DFT results

rigid-ion Morse (force field) run on MgZn5O6 (space group No. 21), -1.6% (010) biaxial strain finished: energy relative to the unstrained cell = 1.546 meV/atom, mean in-plane stress, positive in tension = -1.384 GPa
HSE06 hybrid DFT run on Ni2Ag3 (space group No. 71), in the unit cell of Ni2Cu3 finished: density of states within about 0.2 eV of the Fermi level = 0.364 states/eV per atom
DFT-LDA run on Ge2SSe (space group No. 31), -0.8% (010) biaxial strain (remark: doubtful: it relaxed to a cell whose proportions differ from the given one's by over 8%) finished: mean electron effective mass = 0.20 m_e
r2SCAN meta-GGA run on SrCo2GeP (space group No. 42), I4mm configuration finished: calculated band gap = 0.0 eV
rigid-ion Morse (force field) run on Mg2Sc2O5 (space group No. 194) finished: lowest optical phonon at the zone centre (negative if imaginary) = 48.36 cm⁻¹
r2SCAN+D3(BJ) run on Ti2S3Te (space group No. 156) finished: bulk modulus = 39 GPa
N12-SX run on Ge2SeTe, 2D sheet, under an in-plane biaxial strain of -0.75% (remark: doubtful: it relaxed to a cell whose proportions differ from the given one's by over 8%) finished: calculated smallest direct gap = 1.221 eV, energy relative to the unstrained cell = 1.137 meV/atom, mean in-plane stress, positive in tension = -0.368 N/m
HSE12 run on PbSnSe2 (space group P-1) finished: calculated smallest direct gap = 1.281 eV